formula	symmetry	case	theory	remark	result
SiH3CH3* dissociation to SiH2CH3* and H* on the Co/Si-terminated CoSi(100) surface at a preadsorbed CO coverage of 3.4 nm⁻²	-	1.17 nm² cell	r2SCAN+rVV10//rev-vdW-DF2	not checked against measurements; the slab's lower magnetic state isn't used	surface reaction energy ΔE, each adsorbate in its own cell -0.17 eV
wurtzite beryllium oxide	P63mc	Be-site B paired with a vacancy on the Be sublattice (B_Be–V_Be), in its lowest form at each charge	HSE06	not checked against measurements	relaxation volume of the defect with charge 0 -0.1 Å³; slope of the defect formation energy versus biaxial strain in the (001) plane (tensile positive) for charge state 0 -37 meV/%; minimum ∂E_form/∂ε over orientations, uniaxial tension along [100] with lateral relaxation, charge state 0 -16 meV/%; strain derivative of the defect formation energy for uniaxial stress along [100] (tensile strain positive), charge state 0, maximum over defect orientations -13 meV/%
reaction of WO(OH)3F with H2O to form WO(OH)4 and HF in the gas phase	-	-	transition-state theory with Eckart tunneling on r2SCAN-D4//ωB97X-D3(BJ)	the same calculation in ωB97M-V missed its lab check on rates	log10 k at 100 °C (high-pressure limit, k in cm³ molecule⁻¹ s⁻¹) -16.4; log10 k at 200 °C (high-pressure limit, k in cm³ molecule⁻¹ s⁻¹) -15.1; log10 k at 300 °C (high-pressure limit, k in cm³ molecule⁻¹ s⁻¹) -14.7; log10 k at 400 °C (high-pressure limit, k in cm³ molecule⁻¹ s⁻¹) -14.5
clean In0.5Ga0.5As(110) slab	-	surface Ga atom (bonded to 3 As, and to P of the adsorbate; 0.6 Å below the adsorbate-free surface's top heavy atom) beside intact adsorbed PH3, coverage 0.69 per nm²	r2SCAN ΔSCF on r2SCAN+rVV10 geometries	its lab check passed, but had no case like this; the alloy is an ordered stand-in; its calibration, in a metal, may not carry over	Ga 2p3/2 binding energy (referenced to the vacuum level of the adsorbate-free surface, calibrated to one measured line) 1121.86 eV